First-principles data

formula; space group; case; method; remark; result
c-indium(III) oxide; -; N-H pair (N(O)–H(i)), net spin 1 μB at charge +3 and 0 μB at charge +2, in a metastable form at charge +3; r²SCAN; "it has rearranged away from the named sites; one charge is never the lowest (negative U); the pair isn't bound at some charges; one vibration describes it poorly; one charge would lose its carrier to a band; from an extrapolated curve; such barriers missed their lab check, and real ones can be far lower"; "classical capture barrier from the configuration-coordinate curves (electron capture at charge +3) 0.08 eV; Marcus capture barrier (electron capture at charge +3) 0.12 eV"
interstitial Mn inside the layer in free-standing monolayer 2H-MoTe2; -; -; dielectric-dependent range-separated hybrid r²SCAN; "the defect holds the carrier little better than the perfect sheet does; such values missed their lab check"; "transition level above valence band (-1/-2) 2.27 eV; transition level below conduction band (-1/-2) -0.36 eV; transition level relative to the vacuum level (-1/-2) -3.13 eV"
cluster of 2 In atoms on the clean W termination of WC(0001); -; lowest form found, unreacted with the surface; GGA-PBEsol; the same calculation in r2SCAN+rVV10 missed its lab check; "binding energy per atom against isolated adatoms (positive if bound) 0.24 eV; energy to detach one atom as an isolated adatom 0.48 eV; binding energy per atom against free atoms (positive if bound) 3.19 eV"
IrCl(CO)3(ads) → Ir(CO)3(ads) + Cl(ads) on Ir(111) at an O precoverage of 7.8 nm⁻²; -; 1.03 nm² cell; harmonic transition-state theory on optB88-vdW//rev-vdW-DF2; "the same calculation in rev-vdW-DF2 missed its lab check on clean surfaces' barriers; may be too fast, as any rise to the separated fragments isn't counted"; "log10 of the forward rate constant in s⁻¹ (200 °C) 4.2; log10 of the forward rate constant in s⁻¹ (300 °C) 5.6; log10 of the forward rate constant in s⁻¹ (400 °C) 6.7; log10 of the reaction probability per collision from the gas (300 °C, if the layer doesn't block it) 0.0"
α-quartz SiO2; P3221; C on Si's site next to N on O's site, in its lowest form at each charge; HSE; "the supercell may bias an open shell's anisotropy; not checked against measurements"; "lowest principal value of the elastic dipole (positive if it expands the crystal) (charge 0) -9.1 eV; middle principal value of the elastic dipole (positive if it expands the crystal) (charge 0) -7.6 eV; highest principal value of the elastic dipole (positive if it expands the crystal) (charge 0) -3.0 eV"
OH-terminated anatase TiO2(001) with 4.7 terminal OH groups per nm²; -; reaction OH* + MeOH → OMe* + H2O (surface group's replacement), 1.28 nm² cell; RPBE//r²SCAN+rVV10; not checked against measurements; "adsorption energy before reaction (negative if bound) -0.35 eV; reaction energy (from the separated reactants to the separated products) -0.04 eV; reaction energy (from the separated reactants to the adsorbed products, before desorption) 0.41 eV; desorption energy of the gaseous product -0.45 eV"
B1 magnesia; -; B-Sc pair (B(Mg)–Sc(Mg)), in its lowest form at each charge; r²SCAN; not checked against measurements; "relaxation volume (charge 0) 10.6 Å³; slope of the formation energy with tensile biaxial strain in the (001) plane (charge 0, minimum over orientations) -197 meV/%; slope of the formation energy with tensile biaxial strain in the (001) plane (charge 0, maximum over orientations) -77 meV/%; slope of the formation energy with tensile strain under uniaxial stress along [110] (charge 0, minimum over orientations) -169 meV/%; slope of the formation energy with tensile strain under uniaxial stress along [110] (charge 0, maximum over orientations) 17 meV/%"
interstitial H in amorphous In-Hf oxide (In:Hf = 5:1); -; charge +1, as a hydroxyl whose O is bonded to In at 2.22 Å, In at 2.40 Å, Hf at 2.43 Å, with the next O 1.82 Å from H; r²SCAN; "a learned potential made the glass; this method's wavenumbers just missed their lab check"; "harmonic O-H stretch wavenumber 3364 cm-1; O-H bond length 0.985 Å; Bader charge of H 0.60 e"
substitutional N on the O site near the interface of SiO2 on the polar faces of Al0.25Ga0.75N; -; 5.6 Å into the amorphous SiO2 from interface 1, the metal face, (0001), of Al0.25Ga0.75N against SiO2, at a site bonded to 2 Si; HISS; "one site in one model; the same calculation in HSE06 missed its lab check"; "transition level above valence band of Al0.25Ga0.75N (+1/0) 0.95 eV; transition level above valence band of Al0.25Ga0.75N (0/-1) 3.14 eV"
cubic perovskite STO; -; Au-on-Ti substitution (Au(Ti)); r²SCAN with HSE06 band edges; "spin-orbit coupling matters here, and is left out; less sure for a partly filled d or f shell; a charge may not be stable; the host's gap is unsure"; "transition level above valence band (+1/0) 1.99 eV; transition level below conduction band (+1/0) 1.34 eV; transition level above valence band (0/-1) 2.05 eV; transition level below conduction band (0/-1) 1.28 eV"
an O vacancy holding two H in amorphous Ga-Zn oxide (Ga:Zn = 1:5); -; mean over sites; HSE06 (relaxed in HSE06); "a learned potential made the glass; not checked against measurements"; "reaction energy per H of filling the vacancy from H2 gas (negative if favourable) (charge 0 when empty and 0 when filled, Fermi level at the conduction band minimum) -0.10 eV; reaction energy per H of filling the vacancy from H2 gas (negative if favourable) (charge +2 when empty and 0 when filled, Fermi level at the conduction band minimum) -0.55 eV"
interstitial H defect in the near-interface region of an amorphous Al2O3/bixbyite In2O3(001) stack; -; 2.1 Å into the bixbyite In2O3 from interface 1, bonded to 1 O at charge +1, bonded to 1 In at charge -1, Fermi level at the VBM of bixbyite In2O3, against H2 molecules; r²SCAN; "one site in one model; not checked against measurements"; formation energy (charge 0) 2.39 eV
zinc blende ZnS; -; missing Zn atom (v(Zn)), net spin 1 μB at charge -1 and 0 μB at charge -2; r²SCAN; "one charge is never the lowest (negative U); less sure for a partly filled level; such energies were too low in their lab check"; "vertical emission energy if radiative (electron capture at charge -1) 1.95 eV; vertical photoionization energy (electron release from charge -2) 2.24 eV; vertical emission energy if radiative (hole capture at charge -2) 0.47 eV; vertical photoionization energy (hole release from charge -1) 0.76 eV"
reaction TiCpCl3* → TiCl3* + (Cp)* on Si-terminated C54-TiSi2(111) precovered with 8.8 Si per nm²; -; 1.36 nm² cell; r²SCAN+rVV10//rev-vdW-DF2; the same calculation in rev-vdW-DF2 missed its lab check on clean surfaces' barriers; "activation barrier from the adsorbed reactant 1.55 eV; energy of the transition state relative to the gas-phase reactant 0.96 eV"
[Ta(C4H3O6)(OH)4]²⁻ anion in water; -; "octahedral, singlet, ligand bound by 1 alcohol O and 1 carboxyl O, protonated at alcohol O; ligand, in any protonation state: L-tartrate"; B3LYP-D4/C-PCM with 12 explicit outer waters; -; "mean bond length from Ta to the ligand's alcohol O 1.970 Å; mean bond length from Ta to the ligand's carboxyl O 2.197 Å; mean bond length from Ta to hydroxide 1.979 Å; number of hydrogen bonds donated to the outer waters 3; number of hydrogen bonds accepted from the outer waters 9"
ZnTe; F-43m; cleavage on the (110) plane, cut between atomic planes 2.16 Å apart, with Zn and Te outermost on both sides; HSE06 on r²SCAN geometries; not checked against measurements; relaxed work of separation (both faces together, in the 1×1 cell) 0.557 J/m²
hafnium orthosilicate; I41/amd; La-H pair (La(Hf)–H(i)), charge -1, spin 1/2, about C1 symmetry, nucleus: O with 1 Si at 1.64 Å and 2 Hf at 2.12 to 2.27 Å, 2.09 Å from the atom with the most spin; PBEsol on HSE06 geometries; this charge is never the stable one; "isotropic ¹⁷O hyperfine coupling a -25.7 MHz; axial ¹⁷O hyperfine coupling b (A∥ = a + 2b) -10.6 MHz; quadrupole coupling eQVzz/h of ¹⁷O -2.45 MHz; net spin on the atom (in its Voronoi cell) 0.062 electrons"
one Br atom on freestanding graphene with a single-ring hole passivated by 6 H atoms, one on each rim atom; -; at the transition state for passing through; r²SCAN+rVV10; -; "distance from the sheet's mid-plane 0.00 Å; Bader charge of Br -0.45 e; magnetic moment in the PAW sphere of Br 0.20 μB; shortest distance from the guest Br to the sheet's H 2.13 Å; largest displacement of an atom of the sheet 1.24 Å; deformation energy of the sheet 1.05 eV"
HN(CH3)2(ads) → N(CH3)2(ads) + H(ads) on Al/Cu-terminated θ-CuAl2(101); -; -; harmonic transition-state theory on optB88-vdW//rev-vdW-DF2; the same calculation in rev-vdW-DF2 missed its lab check on barriers; "log10 of the forward rate constant in s⁻¹ (200 °C) 3.9; log10 of the forward rate constant in s⁻¹ (300 °C) 5.5; log10 of the forward rate constant in s⁻¹ (400 °C) 6.7; log10 of the backward rate constant in s⁻¹ (300 °C, per site at unit coverages) 2.8; log10 of the reaction probability per collision from the gas (300 °C) -1.6"
V_O–2H complex near the interface of a-Al2O3 on a-SiO2; -; 2.6 Å into the amorphous Al2O3 from interface 1; HISS; "one site in one model; a metastable level in HSE06; the passivant doesn't stay bonded at the defect; the same calculation in HSE06 missed its lab check"; transition level above valence band of amorphous Al2O3 (+1/0) 2.39 eV
solid Pd(C8H8F6NO2)2 (C8H8F6NO2 has SMILES COCCN=C(C=C([O-])C(F)(F)F)C(F)(F)F); -; molecular crystal, space group P-1, 2 formula units per primitive cell, an ordered model of a disordered crystal; r²SCAN-D4//rev-vdW-DF2; the same calculation in rev-vdW-DF2 missed its lab check on differences between like compounds; sublimation enthalpy at 298 K 129.5 kJ/mol
CaMgSi2O6 (amorphous); -; reaction Ca-O + H2 → Ca-H + H-O of one molecule with one Ca-O bond, at one 2.31 Å bond picked for a low transition state, with the attacked Ca bonded to 6 O, and the leaving O to 1 Si and 2 Ca at angles of 108° and 132° to the bond, with the molecule beside it, before it reacts; r²SCAN+rVV10; a learned potential made the glass; "Bader charge of the attacked Ca 1.66 e; Bader charge of the leaving O -1.56 e; Bader charge of the molecule's attacking H -0.05 e; Bader charge of the transferred H 0.02 e"
amorphous mixed oxide of indium, gallium and zinc in the atomic proportions 3:2:1; -; "O atom (bonded to 2 In and 1 Ga; 3.47 Å from the defect) at interstitial H (charge +1; as a hydroxyl; nearest metals Ga at 2.4 Å, Zn at 2.7 Å, In at 2.7 Å, Ga at 2.8 Å and In at 3.2 Å)"; LAK on r²SCAN geometries; "such values missed their lab check; a learned potential made the glass"; quadrupole coupling C_Q of ¹⁷O 4.98 MHz
iridium monosilicide; Pnma; free-standing 0.83 nm thick (101) film, 12 atomic layers, both faces Ir-terminated and cut 0.21 Å above the next Si layer; r²SCAN; "magnetic here, unlike the bulk, perhaps spuriously; functionals differ widely on its moments"; density of states at the Fermi level 0.427 states/(eV atom)
clean (10-10) facet of GaN; -; ordered monolayer of the sulfonic acid C18H38O3S (R-SO3H → RSO3* + H*, R = octadecyl, H* on a surface anion); BEEF-vdW on rev-vdW-DF2 geometries; "not checked against measurements; a small difference, which magnifies errors"; "reaction energy per added molecule (on going from 2.43 to 3.04 per nm², negative if favourable) -5.4 eV; reaction energy per added molecule (on going from 3.04 to 4.06 per nm², negative if favourable) -2.5 eV"
bulk diffusion of nitrogen in bcc tungsten; -; -; GGA-PBEsol; the same calculation in r2SCAN missed its lab check; activation energy including any defect formation 0.76 eV
the gas-phase protolysis AlF3 + CH3SH → Al(CH3S)F2 + HF; -; -; CCSD(T)//ωB97X-D3(BJ); -; reaction enthalpy at 298 K 75.5 kJ/mol
amorphous In-Zn-O with In:Zn = 1:5; -; "Zn atom (bonded to 4 O; 2.90 Å from the defect) at interstitial H (charge +1; as a hydroxyl; nearest metals Zn at 2.3 Å, Zn at 2.4 Å, In at 2.5 Å, In at 2.7 Å and Zn at 2.9 Å)"; HSE06 on r²SCAN geometries; "such values missed their lab check; a learned potential made the glass"; quadrupole coupling C_Q of ⁶⁷Zn -21.2 MHz
the reaction CH3F* → CH3* + F* on Si-terminated HfSi(210) (axes b < c < a); -; -; optB88-vdW//rev-vdW-DF2; not checked against measurements; reaction energy (each species adsorbed separately) -1.77 eV
Re5 cluster adsorbed on the bare theta-TaN(0001) surface with Ta termination; -; lowest form found, unreacted with the surface; r²SCAN+rVV10; "this method missed its lab check; a larger cell may hold a lower, longer shape; the program warned about an electronic state; the slab's magnetism may be an artefact"; "binding energy per atom against isolated adatoms (positive if bound) 0.17 eV; energy to detach one atom as an isolated adatom 0.15 eV; energy per atom relative to the bulk metal 0.84 eV; binding energy per atom against free atoms (positive if bound) 7.12 eV; energy to split into adsorbed clusters of 3 and 2 atoms 0.78 eV"
amorphous In-Zn-O with In:Zn = 5:1; -; "O atom (neighbours Zn at 1.86 Å (which has 4 O), In at 2.03 Å (5 O), In at 2.12 Å (5 O); 2.11 Å from the defect) at an O vacancy (charge +2; the missing O was bonded to 3 In; nearest metals In at 2.1 Å, In at 2.1 Å, In at 2.7 Å, Zn at 3.0 Å and In at 3.8 Å)"; r²SCAN; "not checked against measurements; a learned potential made the glass; without the cell's charged background, about 0.2 eV higher per unit of positive charge; with the core hole its sign may differ"; "initial-state O 1s binding-energy shift (relative to its element's mean in the defect-free film) 0.48 eV; initial-state O 1s binding-energy shift (relative to the same atom without the defect) 0.47 eV"
Ge(111) with a single hydrogen atom chemisorbed on each first-layer germanium atom; -; etch step (*Ge)SiBr3 + HCl(g) → *GeH + SiBr3Cl(g) (HCl breaking the last Si-Ge back bond), 1.25 nm² cell; HSE06-D3(BJ)//r²SCAN+rVV10; its k-points omit Γ, so the gap may be too wide; "theoretical gap of the thin slab with its surface states (before the step) 1.82 eV; highest occupied level of the slab (before the step, relative to vacuum) -5.15 eV; lowest unoccupied level of the slab (before the step, relative to vacuum) -3.33 eV; theoretical gap of the thin slab with its surface states (at the transition state) 1.39 eV; theoretical gap of the thin slab with its surface states (after the step, with any gaseous product gone) 1.82 eV; highest occupied level of the slab (after the step, with any gaseous product gone, relative to vacuum) -4.87 eV"